First-principles data

We ran rev-vdW-DF2 on SiS₂ (space group P4₂/nmc) and found that its elastic stiffness coefficient c33 is 30.51 GPa, its elastic stiffness coefficient c44 is 12.91 GPa and its Poisson's ratio (Hill) is 0.256.
When a (1 0 0)-oriented BaIrRhB₂ surface (space group I4̄m2) (thickness t = 3.9 Å) is calculated with HSE06 hybrid DFT, the calculated E_g is 0.00 eV.
When Ga replacing Si (GaSi) (4-fold site) in Ce₂Si₇ (space group Cmmm) (1 of 28 replaced) is calculated with DFT (PBEsol), the energy of substitution is 0.18 eV.
We ran vdW-DF3-opt2 on a neutral H interstitial (Hᵢ) in LaPt₄Ge₁₂ (space group Im3̄) (34-atom cell, chemical potentials of the pure elements) (remark: doubtful: it includes the strain energy of another functional's geometry) and found that its formation energy E_f is 0.32 eV.
When Sr₃InO (space group Pm3̄m) is calculated with HSE12s, the density of states N(E) averaged over approximately E_F ± 0.4 eV is 0.560 states/eV per atom.
We ran HSE06 hybrid DFT on a (101̄0)-oriented Pb₃SnS₄ surface (space group R3̄m) (thickness t = 6.0 Å) (remark: doubtful) and found that its calculated E_g is 0.51 eV.
We ran HSE06 hybrid DFT on the (100) surface of Ga3Al2P5 (space group C2) (4.3 Å film) and found that its calculated E_g is 1.42 eV.
When Rh₃Ni₄ (space group I4/mmm) is calculated with PET-OMat-S (machine-learned potential), the mean atomic volume is 12.3 Å³/atom.